Calculated properties

Measurements on CdTe (phase not stated) find a band gap of 1.5 eV (rounded value). We ran sX-LDA on orthorhombic cadmium telluride (Pnma, #62) and found that its calculated band gap is 1.34 eV.

We ran GGA-PBEsol on FePd3Ni2 (P2/m) (remark: doubtful: it relaxed to a cell whose proportions differ from the given one's by over 8%) and found that its calculated band gap is 0.00 eV.

We ran AM05 on rhombohedral Ba3Pd2Ag7 (R-3m, #166) and found that its calculated band gap is 0.00 eV.

We ran r2SCAN+D3(BJ)-ATM on the (100) surface of Pd2CuAl (I4/mmm) (6.0 Å film) and found that its calculated band gap is 0.00 eV.

When tetragonal AgAuSn2Sb2 (P-4m2, #115) is calculated with HSE, the calculated band gap is 0.00 eV.

We ran HSE on the (1 0 1) facet of tetragonal Sc2Cu2Bi (P4/mbm, #127) (10.0-Å-thick slab) and found that its calculated band gap is 0.00 eV.

We ran HSE on orthorhombic ordered Sc0.8Ga0.2N (Immm, #71) and found that its calculated band gap is 1.47 eV.

We ran HSE on the (0 0 1) facet of tetragonal Sc2IrO6 (P4_2/mnm, #136) (9.3-Å-thick slab) and found that its calculated band gap is 0.00 eV.

We ran HSE on the (0 0 1) facet of orthorhombic CaPdAs2 (Cmcm, #63) (9.3-Å-thick slab) and found that its calculated band gap is 0.00 eV.

We ran HSE on the (110) surface of LiMnF4 (P21/c) (8.5 Å film) and found that its calculated band gap is 4.03 eV.

As measured, Ca2SnO4 (Pbam) has a band gap of 5.05 eV. When orthorhombic calcium orthostannate (Pbam, #55) is calculated with HSE, the calculated band gap is 4.55 eV.

We ran GGA-PBEsol on the (0 0 1) facet of monoclinic BaAs3 (P2_1/c, #14) (8.5-Å-thick slab) and found that its calculated band gap is 0.35 eV.

When the (1 0 0) facet of orthorhombic ordered Cd0.2Hg0.4Zn0.4Se (Imm2, #44) (4.2-Å-thick slab) is calculated with r2SCAN+rVV10, the calculated band gap is 1.64 eV.

When the (010) surface of NbPd2 (Immm) (5.9 Å film) is calculated with HSE, the calculated band gap is 0.00 eV.

We ran GGA-PBEsol on the (1 0 0) facet of tetragonal Nb6PtGa (I4/mmm, #139) (7.1-Å-thick slab) and found that its calculated band gap is 0.00 eV.

When monoclinic CdZn2SSe2 (Cm, #8) is calculated with HSE, the calculated band gap is 2.20 eV.

When triclinic CsLiCdO2 (P-1, #2) is calculated with HSEsol, the calculated band gap is 2.82 eV.

When a (11-20) film of TlCdInBr6 (about 10 Å thick, with Cl for the outermost Br) is calculated with r²SCAN, the calculated band gap is 3.35 eV.

We ran HSE12 on monoclinic ordered Al0.625Ga0.375As0.75Sb0.25 (Cm, #8) and found that its calculated band gap is 1.32 eV.

We ran r2SCAN+D4 on BaMg6Ag2Au2 (Amm2) and found that its calculated band gap is 0.00 eV.

When rhombohedral ordered LuMo0.5W0.5N3 (R3, #146) is calculated with DSH, the calculated band gap is 2.32 eV.

We ran r²SCAN on the (11-20) facet of trigonal TiNbMo (P3m1, #156) (8.9-Å-thick slab) and found that its calculated band gap is 0.00 eV.

We ran HSE on a (100)-oriented film of YAu (around 11 Å in thickness) and found that its calculated band gap is 0.00 eV.

When the (101) surface of Pd5Cu4 (I4/mmm) (13.4 Å film) is calculated with HSE, the calculated band gap is 0.00 eV.

We ran GGA-PBEsol on the (110) surface of NbIr5Ga4 (P4/mmm) (8.3 Å film) and found that its calculated band gap is 0.00 eV.

When the (110) surface of Ni3Fe (P4/mmm) (3.5 Å film) is calculated with HSE, the calculated band gap is 0.00 eV.

We ran TM on tetragonal Nb2FePd (P4/mmm, #123) and found that its calculated band gap is 0.00 eV.

When monoclinic NbCr2Se6 (C2/m, #12) is calculated with HSE, the calculated band gap is 0.00 eV.

In the lab, MgO (Fm-3m) shows a band gap of 7.6 eV. When cubic magnesia (Fm-3m, #225) is calculated with vdW-DF2, the calculated band gap is 4.62 eV.

We ran DFT-LDA on monoclinic La4CoPd (P2/m, #10) and found that its calculated band gap is 0.00 eV.

When the (11-20) surface of TlCdSbBr6 (P312) (7.1 Å film) is calculated with HSE, the calculated band gap is 4.10 eV.

When monoclinic Ru2CuCo2 (Cm, #8) is calculated with HSE, the calculated band gap is 0.00 eV.